{"compound": "K2Ba2OTe2", "space_group": "I4/mmm", "method": "HSE06", "formation enthalpy [eV atom⁻¹]": -1.73}
{"compound": "PaAuZn", "space_group": "P63/mmc", "method": "r2SCAN", "formation enthalpy [eV atom⁻¹]": -0.40}
{"compound": "LiSc2Pd", "space_group": "Fm-3m", "method": "PBE", "formation enthalpy [eV atom⁻¹]": -0.44}
{"compound": "Sr2NiUO6", "space_group": "P21/c", "method": "r2SCAN+U", "formation enthalpy [eV atom⁻¹]": -2.94}
{"compound": "K2PtTe", "space_group": "Cmcm", "method": "r2SCAN", "formation enthalpy [eV atom⁻¹]": -0.76}
{"compound": "Sr4Ca2Cd3", "space_group": "I4/mcm", "method": "r2SCAN", "formation enthalpy [eV atom⁻¹]": -0.23}
{"compound": "RbMn2Bi2", "space_group": "I4/mmm", "method": "r2SCAN", "formation enthalpy [eV atom⁻¹]": -0.25}
{"compound": "Sr2MgO2I2", "space_group": "I4/mmm", "method": "HSEsol", "formation enthalpy [eV atom⁻¹]": -2.43}
{"compound": "CNS2F5", "space_group": "P-1", "method": "r2SCAN+D4", "formation enthalpy [eV atom⁻¹]": -1.05}
{"compound": "KRh4Zn2P2", "space_group": "P4/mmm", "method": "r2SCAN", "formation enthalpy [eV atom⁻¹]": -0.63}
{"compound": "Ti3Zn2B5", "space_group": "Cmcm", "method": "PBE", "formation enthalpy [eV atom⁻¹]": -0.79}
{"compound": "LiTaWO6", "space_group": "Cmm2", "method": "r2SCAN", "formation enthalpy [eV atom⁻¹]": -2.62}